Computed values

Q: What does GGA-PBE give for Mn5FeSn2 (Amm2) (-1.2% biaxial strain in the (010) plane)?
A: The cell volume per atom is 13.6 A^3/atom.